Pt<sub>6</sub>CuSb [#123] (P4/mmm atomic arrangement with 33% mixed pairs) was studied in hybrid DFT (HSE06) (remark: doubtful: it includes the strain energy of another functional's geometry), where its energy relative to the Fm-3m ordering equals 10.54 meV/atom.
Within DFT (r2SCAN), ZrCo<sub>2</sub>Al [#123] (P4/mmm atomic arrangement with 67% mixed pairs) (remark: doubtful) is found to have an energy relative to the Fm-3m ordering of 108.3 meV/atom.
Within HISS, Ba<sub>2</sub>YAuO<sub>6</sub> [#123] (P4/mmm atomic arrangement with 33% mixed pairs) (remark: doubtful: it includes the strain energy of another functional's geometry) is found to have an energy relative to the Fm-3m ordering of 287.5 meV/atom.
Sr<sub>2</sub>HgSn [#123] (P4/mmm atomic arrangement with 67% mixed pairs) was studied in GAM (remark: doubtful: it includes the strain energy of another functional's geometry), where its energy relative to the Fm-3m ordering equals 34.67 meV/atom.
Within DFT (r2SCAN), MgZrNi<sub>2</sub> [#123] (P4/mmm atomic arrangement with 67% mixed pairs) (remark: doubtful) is found to have an energy relative to the Fm-3m ordering of 76.92 meV/atom.
Within HISS, Ba<sub>2</sub>MnTeO<sub>6</sub> [#123] (P4/mmm atomic arrangement with 67% mixed pairs) (remark: doubtful: it includes the strain energy of another functional's geometry) is found to have an energy relative to the Fm-3m ordering of 146.4 meV/atom.
Within DFT (r2SCAN), HfCo<sub>2</sub>Ga [#221] (remark: doubtful: it includes the strain energy of another functional's geometry) is found to have an energy relative to the Fm-3m ordering of 107.3 meV/atom.
Within DFT (r2SCAN), Ba<sub>2</sub>ScBiO<sub>6</sub> [#123] (P4/mmm atomic arrangement with 67% mixed pairs) is found to have an energy relative to the Fm-3m ordering of 35.42 meV/atom.
Pd<sub>2</sub>AuTl [#221] was studied in DFT (r2SCAN) (remark: doubtful), where its energy relative to the Fm-3m ordering equals 38.71 meV/atom.
Ba<sub>2</sub>TiSnO<sub>6</sub> [#123] (P4/mmm atomic arrangement with 67% mixed pairs) was studied in r2SCAN0 (remark: doubtful: it includes the strain energy of another functional's geometry), where its energy relative to the Fm-3m ordering equals 7.611 meV/atom.
Fe<sub>6</sub>PtNi [#123] (P4/mmm atomic arrangement with 33% mixed pairs) was studied in MS-B86bl (remark: doubtful: it includes the strain energy of another functional's geometry), where its energy relative to the Fm-3m ordering equals -49.57 meV/atom.
Cs2LuInI6 [P4/mmm] (P4/mmm order with 67% unlike pairs) was studied in r2SCANh (remark: doubtful: it includes the strain energy of another functional's geometry), where its energy relative to the Fm-3m ordering equals 81.83 meV/atom.
Sr<sub>2</sub>HgGe [#221] was studied in revTPSS (remark: doubtful), where its energy relative to the Fm-3m ordering equals 52.62 meV/atom.
MgSnF6 [P4/mmm] (P4/mmm order with 33% unlike pairs) was studied in DFT-PBEsol, where its energy relative to the Fm-3m ordering equals 257.3 meV/atom.
Within r2SCAN+SOC, HgSnBi2 [Pm-3m] (remark: doubtful: it includes the strain energy of another functional's geometry) is found to have an energy relative to the Fm-3m ordering of 8.562 meV/atom.
Within PET-OMAD-S (machine-learned potential), Sc<sub>2</sub>RuAu [#123] is found to have an energy relative to the Fm-3m ordering of -74.42 meV/atom.
Within DFT-PBEsol, Pb<sub>2</sub>AlTaO<sub>6</sub> [#123] (P4/mmm atomic arrangement with 67% mixed pairs) is found to have an energy relative to the Fm-3m ordering of 37.69 meV/atom.
Within HSE12s, ScCo<sub>2</sub>Sn [#221] (remark: doubtful: it includes the strain energy of another functional's geometry) is found to have an energy relative to the Fm-3m ordering of 209.2 meV/atom.
Pb<sub>2</sub>HfTiO<sub>6</sub> [#123] (P4/mmm atomic arrangement with 67% mixed pairs) was studied in PET-MAD-S 1.6 (machine-learned potential), where its energy relative to the Fm-3m ordering equals 11.43 meV/atom.
Within DFT-PBEsol, ordered Mg<sub>0.5</sub>Zn<sub>0.5</sub>Pd [#123] (P4/mmm atomic arrangement with 33% mixed pairs) is found to have an energy relative to the Fm-3m ordering of 4.888 meV/atom.
Within r2SCANh, cesium sodium scandium chloride [#123] (P4/mmm atomic arrangement with 33% mixed pairs) (remark: doubtful: it includes the strain energy of another functional's geometry) is found to have an energy relative to the Fm-3m ordering of 98.67 meV/atom.
YPd<sub>2</sub>Bi [#123] (P4/mmm atomic arrangement with 33% mixed pairs) was studied in DFT (LDA) (remark: doubtful: it includes the strain energy of another functional's geometry), where its energy relative to the Fm-3m ordering equals 112.7 meV/atom.
RhPdIn2 [Pm-3m] was studied in rVV10 (remark: doubtful), where its energy relative to the Fm-3m ordering equals -9.754 meV/atom.
Within DFT-PBEsol, SFMO [#123] (P4/mmm atomic arrangement with 33% mixed pairs) (remark: doubtful) is found to have an energy relative to the Fm-3m ordering of 15.51 meV/atom.
Within DFT (r2SCAN), InFeIr2 [P4/mmm] (P4/mmm order with 67% unlike pairs) (remark: doubtful: it includes the strain energy of another functional's geometry) is found to have an energy relative to the Fm-3m ordering of 37.55 meV/atom.
Na2O6RuSc [P4/mmm, no. 123] (P4/mmm site ordering, fraction of unlike pairs = 67%) was studied in rev-vdW-DF2 (remark: doubtful: it includes the strain energy of another functional's geometry), where its energy relative to the Fm-3m ordering equals 64.43 meV/atom.
cesium silver bismuth chloride [#123] (P4/mmm atomic arrangement with 67% mixed pairs) was studied in DFT-PBEsol, where its energy relative to the Fm-3m ordering equals 36.80 meV/atom.
Within EAM (force field), TiMoCo<sub>6</sub> [#123] (P4/mmm atomic arrangement with 33% mixed pairs) is found to have an energy relative to the Fm-3m ordering of 16.29 meV/atom.
VCo<sub>2</sub>Ga [#123] (P4/mmm atomic arrangement with 33% mixed pairs) was studied in PET-OMat-S (machine-learned potential), where its energy relative to the Fm-3m ordering equals 73.62 meV/atom.
barium magnesium tungstate [#123] (P4/mmm atomic arrangement with 67% mixed pairs) was studied in hybrid DFT (HSE06) (remark: doubtful: it includes the strain energy of another functional's geometry), where its energy relative to the Fm-3m ordering equals 103.6 meV/atom.
Mn2WNb [Pm-3m, #221] was studied in hybrid DFT (HSE06) (remark: doubtful: it includes the strain energy of another functional's geometry), where its energy relative to the Fm-3m ordering equals 4.018 meV/atom.
TiNiCo<sub>6</sub> [#123] (P4/mmm atomic arrangement with 67% mixed pairs) was studied in DFT-PBEsol, where its energy relative to the Fm-3m ordering equals -13.46 meV/atom.